Simulation summary

formula	symmetry	method	perceptual lightness L*	color coordinate a*	b*	C* (CIELAB color)
tetragonal Ga2PtRuLa	P4/nmm	r²SCAN	80	-3	8	9
orthorhombic GaPd3Ca4	Pmm2	r²SCAN	81	-3	8	9
orthorhombic Cu2OSe	Cmcm	r²SCAN	77	-4	8	8
monoclinic Hf4Se5S	C2/m	r²SCAN	75	2	3	4
tetragonal Bi3Y4Te	I4/mmm	r2SCAN+rVV10	68	-1	-1	1
cubic Pd3SrS4	Pm-3n	r²SCAN	70	0.00	-1	1
tetragonal Ru4CaB4	P42/nmc	r²SCAN	79	2	2	3
Hf7Bi	I4/mmm	r²SCAN	76	0.00	1	1
tetragonal Mg4YSr3	P4/mmm	r²SCAN	77	-1	-2	2
hexagonal In9Co2K	P6/mmm	r²SCAN	83	1	-1	1
Au4In3Sn3	P3m1	r²SCAN	90	1	2	2
Mg5AgGa4	P4/mmm	r²SCAN	92	5	8	9
Y2CuAg	P4/mmm	r²SCAN	69	3	7	8
cubic Al5S8	F-43m	r²SCAN	43	-3	-7	8
trigonal CuPd3Sc2	P-3m1	r²SCAN	71	-1	3	3
tetragonal FeMnScSi2	I-4m2	r²SCAN	75	1	3	4
tetragonal Ca7Sb3N2	I4/mmm	r2SCAN+rVV10	54	-2	-11	11
rhombohedral Al7Au3Ce	R-3c	r²SCAN	80	0.00	1	1
orthorhombic Ga5Au2Ca	Immm	r²SCAN	86	0.00	1	1
orthorhombic Rh4Ca3Sb4	Immm	r²SCAN	73	-1	1	1
rhombohedral Hf2SbSe2	R-3m	r2SCAN+rVV10	65	-1	-4	4
rhombohedral Fe	R-3m	r²SCAN	80	1	1	2
cubic Ga2Ba6NF	Fm-3m	r2SCAN+rVV10	68	0.00	4	4
Pd4CuAl3	P4/mmm	r²SCAN	83	1	19	19